[r²SCAN+U] SrFe₂(P₂O₇)₂ in P1̄: mass per unit volume = 3.52 g/cm^3, E_compound − E_competing phases = -20 meV/atom